We ran transition-state theory on HSE06-D3(BJ)//r2SCAN+rVV10 on the reaction O-SiHCl2* + H2O → O-SiHCl(OH)* + HCl (co-reactant's ligand exchange; following O-H* + SiHCl3 → O-SiHCl2* + HCl; the grafted Si is bonded to one O of the surface) on α-cristobalite SiO2(101) with 4.9 single silanols per nm² (1.63 nm² cell) (remark: r2SCAN+rVV10 missed its lab check on barriers) and found that its log10 of the rate of crossing the barrier in s⁻¹ (from the gas at 1 Torr, per free site, 100 °C) is 2.2, its log10 of the rate of crossing the barrier in s⁻¹ (from the gas at 1 Torr, per free site, 200 °C) is 2.1, its log10 of the rate of crossing the barrier in s⁻¹ (from the gas at 1 Torr, per free site, 300 °C) is 2.0, its log10 of the rate of crossing the barrier in s⁻¹ (from the gas at 1 Torr, per free site, 400 °C) is 2.0, its log10 of the rate constant of crossing the barrier in s⁻¹ (from the adsorbed state, 100 °C) is 5.1 and its log10 of the rate constant of crossing the barrier in s⁻¹ (from the adsorbed state, 200 °C) is 6.6.